Calculated properties

DFT (r2SCAN) gives LaYIn (I4mm, No. 107) a ⟨V_Bader⟩(La) of 32.8 Å³, a ⟨V_Bader⟩(Y) of 24.0 Å³ and a ⟨V_Bader⟩(In) of 38.4 Å³.
DFT (r2SCAN) gives RhZn3 (I4/mmm, No. 139) a distance between the nearest rhodium and zinc atoms of 2.64 Å and a nearest-neighbour Zn–Zn distance of 2.64 Å.
r2SCAN shifted to the HSE06 gap gives lanthanum dititanate (Cmc21, No. 36) a n(0) of 2.18, an electronic dielectric constant of 4.73, a real refractive index (589 nm) of 2.23, a Δn (long-wavelength limit) of 0.029, a birefringence at 589 nm of 0.032 and an Abbe coefficient of 29.
hybrid DFT (HSE06) predicts that C9H8O (P21/c, No. 14) has a computed electronic band gap of 3.47 eV.
DFT (r2SCAN) predicts that Y3Ir2Ga2 (Pbcm) has a resistivity–mean free path product along the worst axis of 44.2 ×10⁻¹⁶ Ω m².
DFT (r2SCAN) predicts that Y5Ir (C2/m, No. 12) has a C44 of 29.9 GPa, a C55 of 26.2 GPa, a C66 of 32.5 GPa, a C15 of -2.3 GPa, a C25 of -5.3 GPa and a C35 of 7.0 GPa.
r2SCAN+U gives Na3Mn2SbO6 (C2/m, No. 12) a C44 of 44.0 GPa, a C55 of 47.7 GPa, a C66 of 66.1 GPa, a C15 of 7.9 GPa, a C25 of -3.7 GPa and a C35 of 1.3 GPa.
DFT (r2SCAN) predicts that Gd3YO6 (Cmc21, No. 36) has an atomic volume of 14.7 Å3/atom.
DFT (r2SCAN) predicts that Sc2Ir5Si3 (Cmc21, No. 36) has a ⟨V_Bader⟩(Sc) of 9.7 Å³, a ⟨V_Bader⟩(Ir) of 20.3 Å³ and a ⟨V_Bader⟩(Si) of 9.4 Å³.
r2SCAN+U predicts that Li3Ti3VO8 (C2/m) has a computed direct gap Eg^dir of 0.68 eV.
r2SCAN+rVV10 predicts that AgInP2Se6 (P-31c, No. 163) has a ∂Eg/∂p of -3.7 meV/GPa, a computed band gap volume deformation potential of 0.09 eV, a computed direct band gap deformation potential ∂Eg,dir/∂ln V of 0.55 eV and a bulk modulus of elasticity of 24.7 GPa.
DFT (r2SCAN) gives Mg2NiSi2 (C2/m) a C44 of 33.9 GPa, a C55 of 75.0 GPa, a C66 of 32.6 GPa, a C15 of 6.8 GPa, a C25 of 9.3 GPa and a C35 of -0.7 GPa.